Simulation summary

- AlMoTiW [F-43m], (110) slab, thickness t = 8.8 Å: r2SCAN mean distance to the nearest neighbour 2.631 Å, distance between the film's outermost nuclei 6.912 Å, shortest distance between two atoms 2.544 Å
- Sn2Ti [Fddd], (010) slab, thickness t = 4.8 Å: PBEsol work function 3.90 eV
- Li2CaMgBr6 [R3]: PET-MAD-S 1.6 (machine-learned potential) formation energy -1.99 eV per atom
- Cd3Ga2GeO8 [Cm], neutral O vacancy (site 5 of 8), 28 atoms per supercell: HSE06 calculated widest gap near the Fermi level 1.875 eV, calculated gap between filled and empty levels 1.875 eV
- GaMo6Si [Pm-3]: PBEsol+DMFT largest lasting moment of a d shell in the paramagnet 0.049 μB, largest instantaneous moment of a d shell 1.747 μB
- Co3Ni2Pt3 [Immm], (100) slab, thickness t = 3.6 Å: HSE06 (remark: doubtful: it includes the strain energy of another functional's geometry) surface energy 1.83 J/m²
- AtPZn2 [I-42d], (110) slab, thickness t = 4.2 Å: r2SCAN calculated smallest direct gap 2.784 eV
- CuIr3La2P4 [P-4m2], neutral B interstitial defect, 30-atom cell, chemical potentials of the pure elements: r2SCAN formation energy 1.20 eV
- BaIn3Zn [I4mm], (100) slab, thickness t = 7.1 Å: HSE06 (remark: doubtful: it includes the strain energy of another functional's geometry) surface energy 0.68 J/m²
- Pd7InSb2As2 [C2/m], (001) surface, 15.1 Å film: r2SCAN work function 4.78 eV
- LuPb2 [I4/mmm], (100) slab, thickness t = 9.6 Å: r2SCAN surface energy 0.80 J/m²
- AuHfNTi [Cmcm], (001) slab, thickness t = 8.6 Å: PET-MAD-S 1.6 (machine-learned potential) surface energy 1.87 J/m²
- KCrC4H4O10 [C2/m], neutral O vacancy (site 1 of 3), 40-atom cell, chemical potentials of the pure elements: PBEsol formation energy 4.08 eV
- P4Se3TeY4 [Cm]: r2SCAN volume 22.2 Å³ per atom
- Ir2Si [Pnma]: v2-sregTM density of states within about 0.4 eV of the Fermi level 0.478 states/eV per atom
- Ti5B3Si2 [C2/m]: LDA density of states within about 0.4 eV of the Fermi level 0.527 states/eV per atom
- RuY8 [P-62m], neutral B interstitial defect, 27 atoms per supercell: HSE06 density of states within about 0.4 eV of the Fermi level 0.916 states/eV per atom
- Sn2AsTe [R3m], P substituting for As, 1 in 7: r2SCAN substitution energy 0.18 eV
- Bi2Sb2S3Se3 [Pmc21], sheet, 1 layer: r2SCAN+D3(BJ)+SOC (remark: doubtful: this method may have relaxed the cell to another structure than the given one) hole mass (harmonic mean over directions) 0.719 m_e
- SSe4TeZn6 [C222]: PBEsol bulk modulus 62 GPa
- MgO3V [Cmcm], Mg-site Ni, 1 out of 6: HISS calculated widest gap near the Fermi level 5.077 eV, calculated gap between filled and empty levels 5.077 eV, net spin moment of the cell 8 μB, largest spin moment on one atom 1.751 μB
- ClF3HNa5 [Cm]: r2SCAN mean distance from F to its 6 nearest neighbours 2.376 Å, mean distance from Cl to its 6 nearest neighbours 2.661 Å
- Cu5PtSc6 [Cmmm], (010) slab, thickness t = 13.6 Å: rMS-RPBEl calculated band gap 0.00 eV
- Al4AsP2Sb [I-4], neutral Al-on-As antisite defect, 40-atom cell, chemical potentials of the pure elements: PET-OMat-S+D3(BJ) (machine-learned potential) formation energy 3.37 eV
- Al3FeGa3Zn2 [P-62m]: PBEsol density of states within about 0.4 eV of the Fermi level 0.471 states/eV per atom
- Sn2Si3 [I-4m2]: LDA calculated gap between filled and empty levels 0.096 eV
- CsB3H3 [Fm-3m], neutral B vacancy, 28-atom cell: PBEsol net spin moment of the cell 1 μB, largest spin moment on one atom 0.051 μB
- Ir2Rh [P-3m1], (10-11) slab, thickness t = 11.0 Å: HSE06 (remark: doubtful: it includes the strain energy of another functional's geometry) surface energy 3.16 J/m²
- Nb3Au [Pm-3n], Zr substituting for Au, 25% Zr: BLYP density of states within about 0.4 eV of the Fermi level 1.168 states/eV per atom
- Al9GaMn3 [Cc], long dopant–dopant distance: r2SCAN+rVV10 density of states within about 0.4 eV of the Fermi level 0.395 states/eV per atom, spin polarisation near the Fermi level -14.54 %, net spin moment of the cell 10.8 μB, largest spin moment on one atom 2.172 μB
- Pt2SSe7Sn2 [Cm], isolated sheet, 2L: r2SCAN (remark: doubtful) electron affinity 4.77 eV
- 1T-niobium diselenide [P-3m1]: r2SCAN+rVV10 lattice constant a 3.489 Å, lattice constant c 6.269 Å [measured: a = 3.53, c = 6.29 Å (CdI2 type, listed with 1050 C)]